Compound  Case  Functional  Remark  Mean energy of the lowest majority-spin Ta d level in the conduction band (above the valence band edge) [eV]  Bottom of the lowest majority-spin Ta d level in the conduction band (above the valence band edge) [eV]  Top of the lowest majority-spin Ta d level in the conduction band (above the valence band edge) [eV]  Electron occupancy of the lowest spin-up (majority) Ta d level in the conduction band [%]  Share on Ta of the lowest majority-spin Ta d level in the conduction band [%]
β-Ga2O3 (C2/m) with Ta on 4.17% of the Ga sites (1.6×10²¹ cm⁻³)  periodic array of neutral dopants, site beside 6 O, at the undoped r2SCAN lattice, no spin-orbit coupling  LAK on r²SCAN geometries  not checked against measurements  3.41  3.31  3.46  100  77
InGaZnO4 (R3m) with Ta on 25% of the In sites (3.1×10²¹ cm⁻³)  crystal with Ga and Zn in separate layers, periodic array of neutral dopants, at the undoped r2SCAN lattice, no spin-orbit coupling  TASK on r²SCAN geometries  not checked against measurements; dopant states pin the Fermi level, so the carrier count is an estimate  3.41  2.76  3.72  100  69
heavily doped InGaZnO4 (R3m) in which 3.1×10²¹ tantalum atoms per cm³ replace 25% of the zinc atoms  crystalline, Ga and Zn in distinct layers, ordered neutral dopants, lattice constants fixed at pristine r2SCAN values, dopant site symmetry m, SOC neglected  HSE06 on r²SCAN geometries  not checked against measurements; another form is close in energy, and other methods may prefer it; the valence band edge is ill-defined  3.57  3.47  3.66  100  75